1. C<sub>10</sub>H<sub>18</sub>F<sub>6</sub>N<sub>4</sub>Si (No. 14): r²SCAN+rVV10 volume per atom 8.4 Å3/atom
2. ordered SrMg<sub>2.5</sub>Zn<sub>2.5</sub> (No. 47): DFT (r2SCAN) volume per atom 22.2 Å3/atom
3. Li<sub>2</sub>Co(CO<sub>3</sub>)<sub>2</sub>·4H<sub>2</sub>O (No. 15): r²SCAN+U+rVV10 m<sub>h</sub>* (∥ a) 10 m₀, hole effective mass along [010] 15 m₀
4. Ag3AuTe2 (P-1, #2): r²SCAN+rVV10 average Bader charge of Ag 0.20 e, average Bader charge of Au -0.30 e, average Bader charge of Te -0.15 e
5. K3La(AsO4)2 (P21): r²SCAN shifted to the HSE06 gap static index of refraction (electronic only) 1.70, high-frequency dielectric constant ε<sub>∞</sub> 2.88, refractive index at 589 nm 1.71, birefringence in the long-wavelength limit 0.007, birefringence at 589 nm 0.007, Abbe number V<sub>d</sub> 53
6. IrPdSb<sub>4</sub> (No. 14): DFT (r2SCAN) calculated E<sub>g</sub>^SOC 0.00 eV
7. Zr<sub>2</sub>N (No. 164): DFT (r2SCAN) G 72.5 GPa, E-modulus 189 GPa, Poisson ratio 0.30, theoretical density 6.65 g/cm³, bulk modulus 159 GPa, A^U 3.3
8. AcRhSbO (No. 129): DFT (r2SCAN) volume per atom 21.6 Å3/atom